Compound & System & Method & Remark & Result \\
\hline
NEt3 adsorbed on β-Si3N4(0001) with 6.0 NH2 and 6.0 NH per nm² & associative (non-dissociative) adsorption at 0.67 nm⁻² & r2SCAN+rVV10 & - & shortest adsorbate-surface C(ads)···H(surf) contact (non-bonded) 2.73 Å \\
aniline adsorbed on Si(110), with one H on each top Si atom & coverage 0.80 per nm², intact & r2SCAN+rVV10 & - & shortest adsorbate-surface C(ads)···H(surf) contact (non-bonded) 2.69 Å \\
C₂H₅ adsorbed on the hydroxylated (0001) surface of α-Al₂O₃, with 15.3 bridging OH groups per nm² & associative (non-dissociative) adsorption at 0.73 nm⁻² & r2SCAN+rVV10 & - & shortest adsorbate-surface C(ads)···H(surf) contact (non-bonded) 2.35 Å; largest change in C–H bond distance upon adsorption 0.004 Å; largest Δr(C–C) upon adsorption 0.002 Å \\
Ta(NtBu)(NEt2)3 adsorbed on 4H-SiC(0001), with one OH on each top Si atom & coverage 0.56 per nm², intact & r2SCAN+rVV10 & an idealized termination & shortest adsorbate-surface C(ads)···H(surf) contact (non-bonded) 2.56 Å \\
hexafluoroacetylacetone (enol) adsorbed on diamond(100)-(2×1), with one H on each dimer atom & associative (non-dissociative) adsorption at 0.99 nm⁻² & r2SCAN+rVV10 & - & shortest adsorbate-surface C(ads)···H(surf) contact (non-bonded) 2.73 Å \\
(benzene)(1,3-cyclohexadiene)ruthenium adsorbed on amorphous Si2N2O with 1.7 NH2, 3.4 OH and 3.4 NH per nm² & associative (non-dissociative) adsorption at 0.85 nm⁻² & r2SCAN+rVV10 & one small patch, and a learned potential made the glass; the surface is metastable, as it has a lower form & shortest adsorbate-surface C(ads)···H(surf) contact (non-bonded) 2.17 Å; largest change in Ru–C bond distance upon adsorption -0.045 Å; largest Δr(C–C) upon adsorption 0.014 Å \\
CH₄/θ-TaN(0001) with a full monolayer of NH on the next-layer N positions & associative (non-dissociative) adsorption at 1.12 nm⁻² & r2SCAN+rVV10 & an idealized termination & shortest adsorbate-surface C(ads)···H(surf) contact (non-bonded) 2.83 Å; largest change in C–H bond distance upon adsorption 0.002 Å \\
CH₄/a-InGaZnO₄ with 6.9 surface OH groups per nm² & associative (non-dissociative) adsorption at 0.86 nm⁻² & r2SCAN+rVV10 & one small patch, and a learned potential made the glass; the surface is metastable, as it has a lower form & shortest adsorbate-surface C(ads)···H(surf) contact (non-bonded) 2.35 Å; largest change in C–H bond distance upon adsorption 0.004 Å \\